Formula & Space group & System & Theory & Remark & Result \\
\hline
β-Si3N4 & P63/m & Mg on Si's site, charge -2 & DFT (r2SCAN) & such values missed their lab check & mean N 1s BE shift vs. defect-free bulk in the initial-state approximation (3 atoms 1.9 Å from the defect centre, lower-valued of 2 groups at this distance) -2.68 eV; initial-state N 1s core-level shift (CLS, binding-energy scale) from pristine bulk for one atom in the shell 1.9 Å from the defect center, higher in value of the shell's 2 site classes -2.61 eV; initial-state N 1s core-level binding energy shift relative to the pristine crystal for an atom 3.0 Å from the defect center -0.90 eV; initial-state N 1s core-level binding energy shift relative to the pristine crystal for an atom 3.3 Å from the defect center -0.94 eV; initial-state N 1s core-level binding energy shift relative to the pristine crystal for an atom 3.4 Å from the defect center -0.90 eV \\
HBr adsorbed on bare anatase TiO2(101) & - & coverage 0.86 per nm², intact & r²SCAN+rVV10 in VASP & not checked against measurements; at best metastable, as a reacted form is lower in r2SCAN+rVV10 & adsorption energy E_ads (negative = exothermic) -0.43 eV \\
amorphous InGaZnO4 (cooled at 3 K/ps) & - & - & DFT (r2SCAN) & a learned potential made the glass & share of linked metal-oxygen polyhedra that share a corner 80 %; share of linked metal-oxygen polyhedra that share an edge 20 %; share of linked metal-oxygen polyhedra that share a face 0 % \\
gas-phase ligand exchange Ru(acac)2(CO)2 + Si2H6 → RuH(acac)(CO)2 + CH3C(O)CHC(CH3)OSiH2SiH3 & - & acac: acetylacetonate & ωB97M-V//ωB97X-D3(BJ) & not checked against measurements; part of the path wasn't followed, so the barrier may be higher & enthalpic barrier at 298 K from infinitely separated reactants along the singlet reaction path 100.9 kJ/mol \\
BuPO3H2 adsorbed on Si(100)-(2×1), with one Cl on each dimer atom & - & coverage 0.42 × 10¹⁴ cm⁻², molecular state & r²SCAN+rVV10 & at best metastable, as a reacted form is lower in r2SCAN+rVV10; a bond of the surface opens & shortest adsorbate–surface O–Si distance 1.71 Å; shortest H···Cl hydrogen-bond distance (adsorbate O-H donor) 2.09 Å; largest-magnitude change in P-O bond length on adsorption (signed) 0.071 Å; largest-magnitude change in O-H bond length on adsorption (signed) 0.023 Å; largest-magnitude change in P-C bond length on adsorption (signed) -0.022 Å \\
SiCl_ads on rhodium (111) & - & - & optB88-vdW//rev-vdW-DF2 & the same calculation in rev-vdW-DF2 missed its lab check & formation energy E_f with respect to gaseous SiH4, HCl and H2 -2.80 eV \\
amorphous phase of In-Ga-Zn-O with 2:1:3 cation stoichiometry & - & 24 In atoms, undefected host, quenched structure no. 2 & r²SCAN with semicore states & such values missed their lab check, which had only other elements; a learned potential made the glass & ¹¹⁵In C_Q magnitude averaged over all sites 244 MHz; mean indium-115 quadrupolar coupling magnitude C_Q for the 15 atoms with 5 oxygen nearest neighbours 250 MHz; mean indium-115 quadrupolar coupling magnitude C_Q for the 8 atoms with 6 oxygen nearest neighbours 232 MHz \\
gaseous SiClBrI & - & name: bromochloroiodosilyl radical & B2GP-PLYP-D3(BJ)//ωB97X-D3(BJ) & not checked against measurements & first vertical ionization energy 8.49 eV; VEA 2.08 eV; AEA 3.04 eV; anion vertical electron detachment energy (VEDE) 3.66 eV \\
vacant O site near the boundary between non-crystalline SiO2 and non-crystalline InGaZnO4 (model 2) & - & 5.3 Å into the amorphous SiO2 from interface 2, total charge 0, reaction: Si-Si + H2 → Si-H + H-Si & HISS & one path at one site in one model; may include a change elsewhere in the stack; not checked against measurements & IS energy referenced to the separated reactants, neutral site and gas-phase H2 -0.02 eV; transition-state energy relative to the isolated neutral site and gas-phase H2 1.71 eV; FS energy referenced to the separated reactants, neutral site and gas-phase H2 -2.08 eV \\
4H-SiC (P63mc) doped with 3.8×10²⁰ cm⁻³ Ga (0.781% of the Si sublattice) & - & neutral dopant in a periodic supercell, hexagonal site with 4 C neighbors, undoped r2SCAN lattice parameters, 3m site symmetry, without SOC & TASK on r²SCAN geometries & the same calculation in HSE06 missed its lab check; another form is close in energy, and other methods may prefer it; the mass is rough, as the band is strongly mixed & hole conductivity effective mass 1.17 m0; ħω_p 0.669 eV \\
gaseous B(vinyl)Cl2⁺ & - & doublet, cation of: dichloro(vinyl)borane & ωB97X-D3(BJ) & - & ZPE 1.285 eV; harmonic frequency of the softest vibrational mode 89 cm^-1; highest normal-mode frequency (harmonic) 3234 cm^-1 \\
α-Al2O3 & - & substitutional Hf impurity at the Al site, total magnetization (μB): 0 for q = +1, 1 for q = 0 & DFT (r2SCAN) & such values missed their lab check & relaxation energy in charge state +1, from the equilibrium geometry of charge state 0 1.11 eV; Huang–Rhys factor in charge state +1, starting from the geometry of charge state 0 15; effective vibrational quantum ħΩ at charge +1 along the generalized coordinate Q between charge states +1 and 0 61 meV; relaxation energy in charge state 0, from the equilibrium geometry of charge state +1 1.07 eV; Huang–Rhys factor in charge state 0, starting from the geometry of charge state +1 15; effective vibrational quantum ħΩ at charge 0 along the generalized coordinate Q between charge states +1 and 0 60 meV \\
product-complex minimum on the gas-phase potential energy surface for HfI4 + Si(NH2)3 → HfI3 + SiI(NH2)3 & - & doublet; second reactant: a molecular model of a K centre, which is a threefold Si with an unpaired electron; surface modeled: silicon nitride & r²SCAN-D4//ωB97X-D3(BJ) & not checked against measurements; strong spin-orbit coupling is left out & enthalpy relative to the separated reactants at 298 K -120.3 kJ/mol \\
HI adsorbed on Si-terminated ZrSi2(021) (axes c < a < b) & - & - & RPBE//rev-vdW-DF2 & the same calculation in rev-vdW-DF2 missed its lab check & E_ads (negative if bound) 0.02 eV \\
reaction 1/2 [RhCl(PF3)2]2(g) + 3/2 [Al(CH3)2Cl]2(g) + 2 H2(g) → RhAl(s) + 2 Al(CH3)Cl2(g) + 2 PF3(g) + 4 CH4(g) & - & - & ωB97M-V with measured sublimation enthalpies and rev-vdW-DF2's formation energy of the solid & this method missed its lab check & ΔH_298K for the reaction -2.63 eV \\
gas-phase reaction NHI2 → NI2 + H & - & - & a collision-limit estimate on PBE0-D3(BJ) & not checked against measurements & log10 k∞ (s⁻¹), upper bound, 200 °C -21.3; log10 k∞ (s⁻¹), upper bound, 300 °C -14.7; log10 k∞ (s⁻¹), upper bound, 400 °C -10.0 \\
Ta(HN(CH3)2)(N(CH3)2)(NH2) adsorbed on N-terminated ε-TaN(10-11) & - & - & rev-vdW-DF2 & this method missed its lab check & formation energy taking Ta(s), CH4(g), NH3(g) and H2(g) as the reference states -0.11 eV \\
gas-phase dissociation NbEtCl4 → NbEtCl3 + Cl & - & - & ωB97M-V//ωB97X-D3(BJ) & not checked against measurements & bond dissociation energy at 0 K 3.07 eV \\
dissociation of adsorbed CH2NH to adsorbed CHNH and H on Sc/Si-terminated ScSi(010) (unit cell with c < a < b) & - & - & harmonic transition-state theory on optB88-vdW//rev-vdW-DF2 & the same calculation in rev-vdW-DF2 missed its lab check on barriers & base-10 logarithm of the forward reaction rate constant in s⁻¹ at 200 °C 6.6; base-10 logarithm of the forward reaction rate constant in s⁻¹ at 300 °C 7.8; base-10 logarithm of the forward reaction rate constant in s⁻¹ at 400 °C 8.6; log10 of the reverse rate constant in s⁻¹ at 300 °C, per site at unit coverages 6.8; log10 of the reaction probability per gas-surface collision at 300 °C 0.0 \\
interstitial hydrogen in amorphous indium gallium zinc oxide (In:Ga:Zn = 1:3:2) & - & 168-atom model no. 2 & r²SCAN + transition-state theory & a learned potential made the glass; not checked against measurements & proton diffusivity relative to that of the deuteron at 100 °C 1.7; proton diffusivity relative to that of the deuteron at 200 °C 1.6; proton diffusivity relative to that of the deuteron at 300 °C 1.6; proton diffusivity relative to that of the deuteron at 400 °C 1.5 \\
the gas-phase reaction [AlCl2(NEt2)]2 → 2 AlCl2(NEt2) & - & - & a collision-limit estimate on r²SCAN-D4//PBE0-D3(BJ) & not checked against measurements & log10 k∞ (s⁻¹), upper bound, 200 °C -8.4; log10 k∞ (s⁻¹), upper bound, 300 °C -3.3; log10 k∞ (s⁻¹), upper bound, 400 °C 0.2 \\
trigonal Te & P3121 & interstitial N, with the pure elements as reservoirs & r²SCAN+rVV10 with HSE06 band edges & an unsure finite-size correction; a lower state may be missing; not checked against measurements & midgap formation energy 2.93 eV; ground-state defect charge for EF − EV = Eg/2 -1 e \\
the reaction CH3C* → CH2C* + H* on Mo/N-terminated β-Mo2N(001) & - & - & RPBE//rev-vdW-DF2 & not checked against measurements & reaction energy at infinite separation of the adsorbed species -0.11 eV \\
clean W(110) & - & C atom (bonded to H and 2 C, and to W of the surface; C-C 1.44 to 1.46 Å, C-surface W 2.51 Å) of intact adsorbed pyridine, adsorbed at an areal density of 0.88/nm² & PBEsol ΔSCF on r²SCAN+rVV10 geometries & not checked against measurements & core-level C 1s binding-energy shift (relative to C bonded to H and 2 C in gaseous pyridine, 1.39 and 1.39 Å from its heavy neighbours, after adding the adsorbate-free surface's work function) -1.51 eV \\
SiClI2* dissociation to SiI2* + Cl* over Si-terminated TiSi(210) (lattice constants b < c < a) & - & - & optB88-vdW//rev-vdW-DF2 & not checked against measurements; a bond is so stretched that an adsorbate may be little more than its pieces & reaction energy at infinite separation of the adsorbed species -0.20 eV \\
Ga/Nb co-doped tetragonal HfO2 (P42/nmc) with 12.5% Ga and 12.5% Nb on the cation sites & - & fully relaxed, single Hf24Ga4Nb4O64 SQS & HSE06 on r²SCAN+rVV10 geometries & not checked against measurements; the tetragonal cell is distorted, and is tetragonal only on average & highest occupied level relative to that of the polar Pca2_1 phase, aligned at the anions -0.21 eV; conduction-band-minimum shift from the polar Pca21 phase's value, anion-aligned -0.10 eV \\
α-cristobalite SiO2(101) surface with 2.4 OSi(CH3)3 and 2.4 OH groups per nm² & - & O atom (in O3; bonded to O, and to C of the surface; accepting an H bond from O) of reacted O3 (turned into CH3O3 (with CH3 from the slab, on Si)), adsorbed at an areal density of 0.61/nm² & r²SCAN on r²SCAN+rVV10 geometries & one of several forms of this termination; other products may be lower & Bader charge on O in the ground state -0.56 e \\
the Σ3 (55-7)/(-1-13)[1-10] asymmetric tilt grain boundary in rock-salt MgO & - & - & hybrid DFT (HSE06) & from thin grains and few k-points, so it can be tenths of an eV off; the two grains' band edges are offset, which narrows the gap & calculated forbidden gap 4.48 eV; highest occupied level relative to the bulk VBM 0.23 eV; lowest unoccupied level minus the bulk CBM -1.45 eV \\
isolated system of one neutral argon atom and one neutral molybdenum atom & - & state: lowest found, energy reference: free atoms & scalar-relativistic r²SCAN & not checked against measurements & interatomic potential at 3.25 Å 0.048 eV; interatomic potential at 3.5 Å 0.013 eV \\
Si substituting for Al at the coincidence interface of Al3Sc(111) with Ru(0001) & - & one solute atom per 0.87 nm², matched at 3:13 surface cells, rotated by 16.1°, Ru strained by 2.7% and 2.7% & RPBE & not checked against measurements; an idealized interface, with no sites tried inside the Ru & energy of the solute at its most stable segregation site minus that on a substitutional site in bulk Al3Sc -0.39 eV \\
the gas-phase reaction Ge(iPrCp)2 → Ge(iPrCp) + iPrCp & - & - & PBE0-D3(BJ) & - & shortest Ge-C separation between the reactant's central atom and its leaving ligand 2.315 Å; upper end of the range of Ge–C distances to the leaving ligand in the optimized reactant structure 2.757 Å; summed Wiberg-Mayer bond order to the departing ligand 1.05; net charge on the dissociating ligand in the undissociated reactant from Bader analysis -0.44 e; bond snapping energy (electronic, unrelaxed fragments) 309 kJ/mol \\
clean Ru(0001) & - & reaction Ru(tmm)(CO)3 → C7H5O3Ru* + H* (by C-H scission; Ru(tmm)(CO)3 = tricarbonyl(trimethylenemethane)ruthenium) at a full inhibitor layer of pyridine (bound by pyridine → pyridine*; 2.5 per nm²), lateral cell area: 1.57 nm² & optB88-vdW//r²SCAN+rVV10 & not checked against measurements; an unconfirmed saddle; the inhibitors move aside, over an unknown barrier & ΔE‡ relative to the separated reactants 0.59 eV; ETS − EIS, with the adsorbed state as initial state (IS) 1.33 eV; TS energy on the inhibited surface relative to that on the uninhibited surface, each at its best site 3.31 eV \\